Computed values

Formula, Space group, System, Method, Remark, Result
Al4BP5, I-4m2, -, PBEsol, -, hole effective mass (harmonic mean over directions) 0.350 m₀; Hill shear modulus 51.94 GPa; Hill Young's modulus E_H 132.0 GPa; elastic stiffness coefficient c11 170.0 GPa; elastic stiffness coefficient c12 38.75 GPa
RbB3S5, P1, -, r2SCAN, doubtful, hole effective mass (harmonic mean over directions) 2.728 m₀
La2ScInO6, P21/c, at 9 GPa, LDA, doubtful, hole effective mass (harmonic mean over directions) 1.235 m₀
magnesium cadmium zinc sulfide (Mg₄CdZnS₆), P2/m, -, TASK, -, hole effective mass (harmonic mean over directions) 0.827 m₀
cesium vanadium nitride (CsVN₂), Fd3̄m, -, PBEsol, doubtful, hole effective mass (harmonic mean over directions) 0.252 m₀
KAlSiO₄, I4̄, -1% (001) biaxial strain, r2SCAN, -, hole effective mass (harmonic mean over directions) 2.486 m₀; median ħω of optical transitions 13.83 eV; strain energy per atom 1.208 meV per atom; mean biaxial stress (tension positive) -1.054 GPa
Na₃NO₃Se, R3c, constrained to the Ag₃NO₃Se lattice, vdW-DF-cx, doubtful, hole effective mass (harmonic mean over directions) 5.927 m₀
manganese zirconium oxide (MnZrO₃), R3c, -, PBEsol, doubtful, hole effective mass (harmonic mean over directions) 7.167 m₀
potassium telluride (K₂Te₅), C2/m, -, r2SCAN, -, hole effective mass (harmonic mean over directions) 0.341 m₀
GaBr₂I, C2/m, constrained to the ScBr₂I lattice, LDA, doubtful, hole effective mass (harmonic mean over directions) 1.296 m₀
Be₂Cd₃Se₂Te₃, R3m, -, MGGAC, -, hole effective mass (harmonic mean over directions) 0.419 m₀
potassium gallium arsenide (K₂Ga₂As₃), P2₁/c, uniaxial strain ε = +1.5% along [100], GAM, -, hole effective mass (harmonic mean over directions) 0.395 m₀
silver copper aluminum sulfide (AgCuAl₂S₄), I4̄2m, at 20 GPa, PBEsol, -, hole effective mass (harmonic mean over directions) 0.528 m₀
Rb₂InGaAs₂O, Cm, at 2 GPa, PBEsol, doubtful, hole effective mass (harmonic mean over directions) 0.351 m₀
CsHgN₃O₆, R3, "-4.5% biaxial strain in (0001), no Poisson relaxation", PBEsol, doubtful, hole effective mass (harmonic mean over directions) 1.227 m₀
Tl3WO3F3, R3, at 8 GPa, PBEsol, -, hole effective mass (harmonic mean over directions) 1.427 m₀